{"formula": "Ru2GaAs", "sg": "P4/mmm", "xc": "DFT (r2SCAN)", "mean Bader basin volume (Ru) [Å³]": 15.2, "mean Bader basin volume (Ga) [Å³]": 11.2, "mean Bader basin volume (As) [Å³]": 13.2}
{"formula": "CaAuScS3", "sg": "Cmcm", "xc": "r²SCAN + spin-orbit coupling", "valence spin splitting [meV]": 0.00, "valence spin splitting coefficient α [eV Å]": 0.00, "conduction spin splitting [meV]": 0.00, "conduction spin splitting coefficient α [eV Å]": 0.00}
{"formula": "WCo", "sg": "P63/mmc", "xc": "DFT (r2SCAN)", "resistivity times mean free path along worst axis [×10⁻¹⁶ Ω m²]": 26.0}
{"formula": "K3SbBr6", "sg": "P21/c", "xc": "r²SCAN+rVV10", "energy above hull [meV/atom]": 13, "cohesive energy [eV/atom]": 2.91, "density [g/cm³]": 3.45, "formation energy with spin-orbit coupling [eV/atom]": -1.460}
{"formula": "CdUBr6", "sg": "C2/m", "xc": "r²SCAN+rVV10", "effective density of valence states at 300 K [per cm³]": 3.1e+20, "distance to the next valence band of its spin [eV]": 0.03, "distance to the valence top of the other spin [eV]": 1.26}
{"formula": "Ca2PdCu", "sg": "P21/m", "xc": "DFT (r2SCAN)", "elastic constant (C11) [GPa]": 71.7, "elastic constant (C12) [GPa]": 38.2, "elastic constant (C13) [GPa]": 28.0, "elastic constant (C22) [GPa]": 75.7, "elastic constant (C23) [GPa]": 36.6, "elastic constant (C33) [GPa]": 67.4}
{"formula": "Mg3In4Bi", "sg": "C2/m", "xc": "DFT (r2SCAN)", "plasma frequency [eV]": 7.05, "rms Fermi velocity [×10⁵ m/s]": 10.4, "resistivity times mean free path [×10⁻¹⁶ Ω m²]": 11.2, "lowest plasma frequency [eV]": 5.55, "highest plasma frequency [eV]": 7.75, "resistivity times mean free path along best axis [×10⁻¹⁶ Ω m²]": 9.63}
{"formula": "CrSbSe", "sg": "P213", "xc": "DFT (r2SCAN)", "net moment [μB per atom]": 1.0}
{"formula": "SrLa3Sb3", "sg": "P213", "xc": "r²SCAN+rVV10", "states at the Fermi level [per eV per atom]": 0.65}
{"formula": "CuCrZrS4", "sg": "P2", "xc": "DFT (r2SCAN)", "energy of formation [eV per atom]": -1.2}
{"formula": "Y7Fe2Te2", "sg": "Imm2", "xc": "DFT (r2SCAN)", "largest spin moment within a sphere [μB]": 2.58}
{"formula": "double perovskite Sr2FeIrO6", "sg": "P21/c", "xc": "r²SCAN+U", "states at the Fermi level per eV per atom of its element (Sr 4d)": 0.033, "states at the Fermi level per eV per atom of its element (Fe 3d)": 0.18, "states at the Fermi level per eV per atom of its element (Ir 5d)": 1.16, "states at the Fermi level per eV per atom of its element (O 2p)": 0.14}
{"formula": "Y3O3Se", "sg": "R-3", "xc": "DFT (r2SCAN)", "shear modulus [GPa]": 58.1, "Young's modulus [GPa]": 147, "Poisson ratio": 0.27, "density [g/cm³]": 5.16, "hydrostatic bulk modulus [GPa]": 105, "universal anisotropy index": 0.07}
{"formula": "HfZrFeNi", "sg": "F-43m", "xc": "DFT (r2SCAN)", "site moments (Hf) [μB]": -0.19, "site moments (Zr) [μB]": -0.19, "site moments (Fe) [μB]": 1.66, "site moments (Ni) [μB]": 0.53}
{"formula": "CaFeV(P2O7)2", "sg": "P1", "xc": "r²SCAN+U", "electron mass (at 8° from a) [m_e]": 20}
{"formula": "Ac2Cu2O5", "sg": "C2/m", "xc": "DFT (r2SCAN)", "electron density of states mass [m_e]": 12, "effective density of conduction states at 300 K [per cm³]": 1.1e+21, "distance to the next conduction band of its spin [eV]": 0.39, "hole mass [m_e]": 1.1, "hole density of states mass [m_e]": 7.1, "effective density of valence states at 300 K [per cm³]": 4.7e+20}
{"formula": "CsLuSe2", "sg": "P63/mmc", "xc": "r²SCAN + spin-orbit coupling", "valence spin splitting [meV]": 0.00, "valence spin splitting coefficient α [eV Å]": 0.00, "conduction spin splitting [meV]": 0.00, "conduction spin splitting coefficient α [eV Å]": 0.00}
{"formula": "Na4Mg3H10", "sg": "I4/mmm", "xc": "hybrid DFT (HSE06)", "calculated least direct gap [eV]": 4.25, "calculated band gap with spin-orbit coupling [eV]": 4.02}
{"formula": "Ce3Sb2N2", "sg": "C2/m", "xc": "DFT (r2SCAN)", "distance to the next valence band [eV]": 0.18}
{"formula": "Cs2HgMnCl6", "sg": "Fm-3m", "xc": "r²SCAN+U+rVV10", "mean spins with what they induce (Mn) [μB]": 5}
{"formula": "MgHgSe2", "sg": "Pmn21", "xc": "r²SCAN+rVV10", "field gradient Vzz (Mg) [×10²¹ V/m²]": 0.28, "field gradient's asymmetry (Mg)": 0.02, "quadrupole coupling size (Mg) [MHz]": 1.36, "highest NQR line (Mg) [MHz]": 0.407}
{"formula": "YTaO4", "sg": "P21/c", "xc": "DFT (r2SCAN)", "elastic constant (C11) [GPa]": 217, "elastic constant (C12) [GPa]": 85.5, "elastic constant (C13) [GPa]": 89.8, "elastic constant (C22) [GPa]": 307, "elastic constant (C23) [GPa]": 110, "elastic constant (C33) [GPa]": 317}
{"formula": "CaLa2Pd4Al3", "sg": "P-4m2", "xc": "DFT (r2SCAN)", "field gradient Vzz (Ca) [×10²¹ V/m²]": 3.48, "field gradient's asymmetry (Ca)": 0.00, "quadrupole coupling size (Ca) [MHz]": 3.44, "highest NQR line (Ca) [MHz]": 0.736, "field gradient Vzz (La) [×10²¹ V/m²]": -5.89, "field gradient's asymmetry (La)": 0.83}
{"formula": "SrRuOsP2", "sg": "I-4m2", "xc": "hybrid DFT (HSE06)", "calculated band gap [eV]": 0.0}